{"compound": "In-Ga-Zn oxide (amorphous, 3:2:1 metal atomic ratio)", "system": "O atom (bonded to 2 In and 1 Ga; 3.44 Å from the defect) at an O vacancy holding one H (charge +1; as H on metal; the missing O was bonded to 2 In, 1 Ga and 1 Zn; nearest metals In at 2.0 Å, In at 2.1 Å, Ga at 2.7 Å, Zn at 2.9 Å and Zn at 3.0 Å)", "method": "r2SCAN", "remark": "not checked against measurements; a learned potential made the glass; without the cell's charged background, about 0.2 eV higher per unit of positive charge; with the core hole its sign may differ", "initial-state O 1s binding-energy shift (relative to its element's mean in the defect-free film) [eV]": 0.04, "initial-state O 1s binding-energy shift (relative to the same atom without the defect) [eV]": -0.06}
{"compound": "Ga-Zn-O in the amorphous phase (Ga:Zn at. ratio 2:1)", "system": "O atom (bonded to 2 Ga and 1 Zn; 3.77 Å from the defect) at an O vacancy with one H 2.8 Å away (charge -1; as H on metal; the missing O was bonded to 2 Ga and 1 Zn; the metals nearest to the vacant site are Ga at 1.5 Å, Ga at 1.5 Å, Zn at 2.6 Å, Ga at 3.5 Å and Zn at 3.5 Å)", "method": "r2SCAN", "remark": "not checked against measurements; a learned potential made the glass; metals trap two of the electrons; without the cell's charged background, about 0.2 eV higher per unit of positive charge; with the core hole its sign may differ", "initial-state O 1s binding-energy shift (relative to its element's mean in the defect-free film) [eV]": 0.08, "initial-state O 1s binding-energy shift (relative to the same atom without the defect) [eV]": -0.20}
{"compound": "In-Zn-O in the amorphous phase (In:Zn at. ratio 5:1)", "system": "O atom (bonded to 3 In; 3.32 Å from the defect) at interstitial H (charge -1; as H on metal; nearest metals In at 1.9 Å, In at 2.0 Å, Zn at 2.7 Å, In at 3.2 Å and In at 3.4 Å)", "method": "r2SCAN", "remark": "not checked against measurements; a learned potential made the glass; usually not the lowest form at this charge; without the cell's charged background, about 0.2 eV higher per unit of positive charge; with the core hole its sign may differ", "initial-state O 1s binding-energy shift (relative to its element's mean in the defect-free film) [eV]": -0.59, "initial-state O 1s binding-energy shift (relative to the same atom without the defect) [eV]": -0.17}
{"compound": "Ga-Zn-O in the amorphous phase (Ga:Zn at. ratio 1:1)", "system": "O atom (bonded to 1 Ga and 2 Zn; 2.05 Å from the defect) at interstitial H (charge -1; as a hydroxyl; nearest metals Zn at 2.4 Å, Zn at 2.5 Å, Ga at 2.6 Å, Ga at 2.8 Å and Zn at 3.0 Å)", "method": "r2SCAN", "remark": "not checked against measurements; a learned potential made the glass; metals trap two of the electrons; includes a lasting rearrangement of the glass; without the cell's charged background, about 0.2 eV higher per unit of positive charge; with the core hole its sign may differ", "initial-state O 1s binding-energy shift (relative to its element's mean in the defect-free film) [eV]": -0.61, "initial-state O 1s binding-energy shift (relative to the same atom without the defect) [eV]": -0.27}
{"compound": "In-Ga-O in the amorphous phase (In:Ga at. ratio 1:5)", "system": "O atom (bonded to 3 Ga; 3.90 Å from the defect) at interstitial H (charge +1; as a hydroxyl; nearest metals Ga at 2.5 Å, Ga at 2.6 Å, In at 2.7 Å, Ga at 3.2 Å and Ga at 3.4 Å)", "method": "r2SCAN", "remark": "not checked against measurements; a learned potential made the glass; includes a lasting rearrangement of the glass; without the cell's charged background, about 0.2 eV higher per unit of positive charge; with the core hole its sign may differ", "initial-state O 1s binding-energy shift (relative to its element's mean in the defect-free film) [eV]": -0.53, "initial-state O 1s binding-energy shift (relative to the same atom without the defect) [eV]": 0.01}
{"compound": "amorphous form of InGaZnO4", "system": "O atom (bonded to 1 In, 2 Ga and 1 Zn; to 1 In, 2 Ga and 2 Zn without the defect; 3.96 Å from the defect) at an O vacancy with one H 2.3 Å away (charge -1; as H on metal; the missing O was bonded to 3 In and 1 Ga; the metals nearest to the vacant site are In at 1.9 Å, In at 1.9 Å, Ga at 2.1 Å, In at 2.6 Å and Ga at 3.6 Å)", "method": "r2SCAN", "remark": "not checked against measurements; a learned potential made the glass; it may ionize in a larger cell; metals trap two of the electrons, and in HSE06 such forms are almost never as stable as charge +1; without the cell's charged background, about 0.2 eV higher per unit of positive charge; with the core hole its sign may differ", "initial-state O 1s binding-energy shift (relative to its element's mean in the defect-free film) [eV]": 0.09, "initial-state O 1s binding-energy shift (relative to the same atom without the defect) [eV]": 0.18}
{"compound": "In-Zn-O in the amorphous phase (In:Zn at. ratio 2:1)", "system": "O atom (bonded to 3 In and 1 Zn; 2.86 Å from the defect) at an O vacancy holding one H (charge +1; as H on metal; the missing O was bonded to 3 In and 1 Zn; nearest metals In at 2.0 Å, Zn at 2.2 Å, In at 2.2 Å, In at 2.7 Å and Zn at 3.3 Å)", "method": "r2SCAN", "remark": "not checked against measurements; a learned potential made the glass; without the cell's charged background, about 0.2 eV higher per unit of positive charge; with the core hole its sign may differ", "initial-state O 1s binding-energy shift (relative to its element's mean in the defect-free film) [eV]": -0.47, "initial-state O 1s binding-energy shift (relative to the same atom without the defect) [eV]": 0.11}
{"compound": "In-Ga-Zn oxide (amorphous, 3:1:1 metal atomic ratio)", "system": "O atom (bonded to 3 In and 1 Zn; 3.37 Å from the defect) at an O vacancy (charge 0; the missing O was bonded to 3 In and 1 Zn; nearest metals In at 2.0 Å, In at 2.1 Å, Zn at 2.5 Å, In at 2.7 Å and Zn at 2.9 Å)", "method": "r2SCAN", "remark": "not checked against measurements; a learned potential made the glass; it may ionize in a larger cell; with the core hole its sign may differ", "initial-state O 1s binding-energy shift (relative to its element's mean in the defect-free film) [eV]": -0.02, "initial-state O 1s binding-energy shift (relative to the same atom without the defect) [eV]": -0.18}
{"compound": "In-Ga-O in the amorphous phase (In:Ga at. ratio 1:1)", "system": "O atom (bonded to 4 In; to 2 In and 1 Ga without the defect; 3.09 Å from the defect) at an O vacancy holding one H (charge -1; as H on metal; the missing O was bonded to 1 In and 2 Ga; nearest metals Ga at 2.0 Å, Ga at 2.2 Å, In at 2.3 Å, In at 2.8 Å and In at 3.5 Å)", "method": "r2SCAN", "remark": "not checked against measurements; a learned potential made the glass; metals trap two of the electrons, and in HSE06 such forms are almost never as stable as charge +1; includes a lasting rearrangement of the glass; without the cell's charged background, about 0.2 eV higher per unit of positive charge; with the core hole its sign may differ", "initial-state O 1s binding-energy shift (relative to its element's mean in the defect-free film) [eV]": -0.30, "initial-state O 1s binding-energy shift (relative to the same atom without the defect) [eV]": -0.04}
{"compound": "amorphous In-Ga oxide (In:Ga = 1:2)", "system": "O atom (bonded to 2 In and 1 Ga; 3.30 Å from the defect) at an O vacancy (charge +2; the missing O was bonded to 2 In and 1 Ga; nearest metals Ga at 2.2 Å, In at 2.5 Å, Ga at 2.5 Å, In at 2.9 Å and In at 3.5 Å)", "method": "r2SCAN", "remark": "not checked against measurements; a learned potential made the glass; without the cell's charged background, about 0.2 eV higher per unit of positive charge; with the core hole its sign may differ", "initial-state O 1s binding-energy shift (relative to its element's mean in the defect-free film) [eV]": 0.32, "initial-state O 1s binding-energy shift (relative to the same atom without the defect) [eV]": 0.26}
{"compound": "Ga-Zn-O in the amorphous phase (Ga:Zn at. ratio 1:2)", "system": "O atom (bonded to 1 Ga and 2 Zn; to 1 Ga and 3 Zn without the defect; 2.80 Å from the defect) at an O vacancy holding one H (charge +1; as H on metal; the missing O was bonded to 4 Zn; nearest metals Zn at 1.7 Å, Zn at 2.0 Å, Zn at 2.2 Å, Zn at 2.7 Å and Zn at 3.2 Å)", "method": "r2SCAN", "remark": "not checked against measurements; a learned potential made the glass; without the cell's charged background, about 0.2 eV higher per unit of positive charge; with the core hole its sign may differ", "initial-state O 1s binding-energy shift (relative to its element's mean in the defect-free film) [eV]": 0.16, "initial-state O 1s binding-energy shift (relative to the same atom without the defect) [eV]": 0.12}
{"compound": "In-Zn-O in the amorphous phase (In:Zn at. ratio 1:1)", "system": "O atom (bonded to 2 In and 1 Zn; to 2 In and 2 Zn without the defect; 2.83 Å from the defect) at an O vacancy holding one H (charge +1; as H on metal; the missing O was bonded to 3 In and 1 Zn; nearest metals Zn at 1.8 Å, In at 2.2 Å, In at 2.3 Å, In at 2.8 Å and In at 2.9 Å)", "method": "r2SCAN", "remark": "not checked against measurements; a learned potential made the glass; without the cell's charged background, about 0.2 eV higher per unit of positive charge; with the core hole its sign may differ", "initial-state O 1s binding-energy shift (relative to its element's mean in the defect-free film) [eV]": -0.30, "initial-state O 1s binding-energy shift (relative to the same atom without the defect) [eV]": 0.03}
{"compound": "amorphous In-Ga-Zn oxide (In:Ga:Zn = 1:4:1)", "system": "O atom (bonded to 2 In and 1 Ga; 3.71 Å from the defect) at interstitial H (charge +1; as a hydroxyl; nearest metals Ga at 2.3 Å, Ga at 2.6 Å, In at 2.7 Å, Zn at 3.0 Å and Ga at 3.2 Å)", "method": "r2SCAN", "remark": "not checked against measurements; a learned potential made the glass; without the cell's charged background, about 0.2 eV higher per unit of positive charge; with the core hole its sign may differ", "initial-state O 1s binding-energy shift (relative to its element's mean in the defect-free film) [eV]": 0.25, "initial-state O 1s binding-energy shift (relative to the same atom without the defect) [eV]": 0.12}
{"compound": "In-Ga-Zn oxide (amorphous, 4:1:1 metal atomic ratio)", "system": "O atom (bonded to 3 In and 1 Zn; 2.69 Å from the defect) at interstitial H (charge -1; as H on metal; nearest metals Zn at 1.6 Å, In at 1.9 Å, Ga at 2.8 Å, In at 2.9 Å and Ga at 3.0 Å)", "method": "r2SCAN", "remark": "not checked against measurements; a learned potential made the glass; usually not the lowest form at this charge; includes a lasting rearrangement of the glass; without the cell's charged background, about 0.2 eV higher per unit of positive charge; with the core hole its sign may differ", "initial-state O 1s binding-energy shift (relative to its element's mean in the defect-free film) [eV]": 0.17, "initial-state O 1s binding-energy shift (relative to the same atom without the defect) [eV]": -0.16}
{"compound": "Ga-Zn-O in the amorphous phase (Ga:Zn at. ratio 5:1)", "system": "O atom (bonded to 3 Ga; 2.70 Å from the defect) at an O vacancy (charge +2; the missing O was bonded to 3 Ga; nearest metals Ga at 2.6 Å, Ga at 2.7 Å, Ga at 2.8 Å, Ga at 3.0 Å and Ga at 3.4 Å)", "method": "r2SCAN", "remark": "not checked against measurements; a learned potential made the glass; without the cell's charged background, about 0.2 eV higher per unit of positive charge; with the core hole its sign may differ", "initial-state O 1s binding-energy shift (relative to its element's mean in the defect-free film) [eV]": -0.03, "initial-state O 1s binding-energy shift (relative to the same atom without the defect) [eV]": 0.14}
{"compound": "amorphous In-Zn oxide (In:Zn = 1:2)", "system": "O atom (bonded to 1 In and 3 Zn; 3.96 Å from the defect) at interstitial H (charge +1; as a hydroxyl; nearest metals Zn at 2.4 Å, Zn at 2.4 Å, Zn at 2.5 Å, Zn at 2.6 Å and In at 2.6 Å)", "method": "r2SCAN", "remark": "not checked against measurements; a learned potential made the glass; without the cell's charged background, about 0.2 eV higher per unit of positive charge; with the core hole its sign may differ", "initial-state O 1s binding-energy shift (relative to its element's mean in the defect-free film) [eV]": 0.67, "initial-state O 1s binding-energy shift (relative to the same atom without the defect) [eV]": 0.50}
{"compound": "In-Zn-O in the amorphous phase (In:Zn at. ratio 1:3)", "system": "O atom (bonded to 1 In and 3 Zn; 3.21 Å from the defect) at interstitial H (charge -1; as a hydroxyl; nearest metals Zn at 2.3 Å, Zn at 2.5 Å, Zn at 2.7 Å, In at 2.7 Å and In at 2.7 Å)", "method": "r2SCAN", "remark": "not checked against measurements; a learned potential made the glass; it may ionize in a larger cell; metals trap two of the electrons, and in HSE06 such forms are almost never as stable as charge +1; without the cell's charged background, about 0.2 eV higher per unit of positive charge; with the core hole its sign may differ", "initial-state O 1s binding-energy shift (relative to its element's mean in the defect-free film) [eV]": -0.28, "initial-state O 1s binding-energy shift (relative to the same atom without the defect) [eV]": -0.51}
{"compound": "amorphous form of In2O3", "system": "O atom (of a hydroxyl; neighbours In at 2.11 Å (which has 6 O), In at 2.20 Å (6 O), In at 2.33 Å (6 O); H at 0.974 Å; 0.97 Å from the defect) at interstitial H (charge +1; as a hydroxyl; nearest metals In at 2.5 Å, In at 2.6 Å, In at 2.6 Å, In at 3.0 Å and In at 3.4 Å)", "method": "r2SCAN", "remark": "not checked against measurements; a learned potential made the glass; without the cell's charged background, about 0.2 eV higher per unit of positive charge; with the core hole its sign may differ", "initial-state O 1s binding-energy shift (relative to its element's mean in the defect-free film) [eV]": 1.49, "initial-state O 1s binding-energy shift (relative to the same atom without the defect) [eV]": 2.01}
{"compound": "In-Ga-Zn oxide (amorphous, 1:2:1 metal atomic ratio)", "system": "O atom (bonded to 2 In and 1 Zn; 2.95 Å from the defect) at an O vacancy holding two H (charge +2; as one H on metal and a hydroxyl; the missing O was bonded to 2 In, 1 Ga and 1 Zn; nearest metals Zn at 2.0 Å, In at 2.2 Å, In at 2.3 Å, Ga at 2.5 Å and In at 3.4 Å)", "method": "r2SCAN", "remark": "not checked against measurements; a learned potential made the glass; without the cell's charged background, about 0.2 eV higher per unit of positive charge; with the core hole its sign may differ", "initial-state O 1s binding-energy shift (relative to its element's mean in the defect-free film) [eV]": -0.25, "initial-state O 1s binding-energy shift (relative to the same atom without the defect) [eV]": 0.39}
{"compound": "In-Ga-O in the amorphous phase (In:Ga at. ratio 3:1)", "system": "O atom (of a hydroxyl; neighbours In at 2.23 Å (which has 6 O), In at 2.24 Å (5 O), In at 2.35 Å (6 O); H at 1.027 Å; 1.03 Å from the defect) at interstitial H (charge -1; as a hydroxyl; nearest metals In at 2.3 Å, In at 2.4 Å, In at 2.7 Å, In at 2.9 Å and In at 2.9 Å)", "method": "r2SCAN", "remark": "not checked against measurements; a learned potential made the glass; metals trap two of the electrons, and in HSE06 such forms are almost never as stable as charge +1; without the cell's charged background, about 0.2 eV higher per unit of positive charge; with the core hole its sign may differ", "initial-state O 1s binding-energy shift (relative to its element's mean in the defect-free film) [eV]": 0.25, "initial-state O 1s binding-energy shift (relative to the same atom without the defect) [eV]": 0.56}
{"compound": "Ga-Zn-O in the amorphous phase (Ga:Zn at. ratio 1:5)", "system": "O atom (bonded to 1 Ga and 3 Zn; 3.64 Å from the defect) at interstitial H (charge +1; as a hydroxyl; nearest metals Zn at 2.4 Å, Ga at 2.5 Å, Zn at 2.6 Å, Ga at 2.6 Å and Zn at 2.8 Å)", "method": "r2SCAN", "remark": "not checked against measurements; a learned potential made the glass; without the cell's charged background, about 0.2 eV higher per unit of positive charge; with the core hole its sign may differ", "initial-state O 1s binding-energy shift (relative to its element's mean in the defect-free film) [eV]": 0.47, "initial-state O 1s binding-energy shift (relative to the same atom without the defect) [eV]": 0.24}
{"compound": "amorphous form of Ga2O3", "system": "O atom (bonded to 3 Ga; 3.13 Å from the defect) at an O vacancy with one H 2.5 Å away (charge -1; as H on metal; the missing O was bonded to 3 Ga; the metals nearest to the vacant site are Ga at 1.1 Å, Ga at 1.6 Å, Ga at 2.5 Å, Ga at 3.1 Å and Ga at 3.4 Å)", "method": "r2SCAN", "remark": "not checked against measurements; a learned potential made the glass; metals trap two of the electrons; without the cell's charged background, about 0.2 eV higher per unit of positive charge; with the core hole its sign may differ", "initial-state O 1s binding-energy shift (relative to its element's mean in the defect-free film) [eV]": 0.65, "initial-state O 1s binding-energy shift (relative to the same atom without the defect) [eV]": -0.09}
{"compound": "In-Ga-O in the amorphous phase (In:Ga at. ratio 2:1)", "system": "O atom (bonded to 1 In and 2 Ga; 2.70 Å from the defect) at interstitial H (charge -1; as H on metal; nearest metals Ga at 1.6 Å, In at 2.1 Å, Ga at 3.0 Å, Ga at 3.1 Å and Ga at 3.4 Å)", "method": "r2SCAN", "remark": "not checked against measurements; a learned potential made the glass; usually not the lowest form at this charge; without the cell's charged background, about 0.2 eV higher per unit of positive charge; with the core hole its sign may differ", "initial-state O 1s binding-energy shift (relative to its element's mean in the defect-free film) [eV]": -0.17, "initial-state O 1s binding-energy shift (relative to the same atom without the defect) [eV]": -0.14}
{"compound": "amorphous In-Ga-Zn oxide (In:Ga:Zn = 2:1:3)", "system": "O atom (bonded to 2 In and 2 Zn; 3.61 Å from the defect) at interstitial H (charge +1; as a hydroxyl; nearest metals Ga at 2.2 Å, Zn at 2.4 Å, Zn at 2.6 Å, Ga at 2.9 Å and In at 2.9 Å)", "method": "r2SCAN", "remark": "not checked against measurements; a learned potential made the glass; without the cell's charged background, about 0.2 eV higher per unit of positive charge; with the core hole its sign may differ", "initial-state O 1s binding-energy shift (relative to its element's mean in the defect-free film) [eV]": 0.21, "initial-state O 1s binding-energy shift (relative to the same atom without the defect) [eV]": 0.05}